| Compound | Symmetry | Case | Theory | Calculated band gap [eV] |
|---|---|---|---|---|
| Ni3In2Sb2 | C2/m | +3% biaxial strain in the (001) plane, other dimensions held | r2SCAN meta-GGA | 0.00 |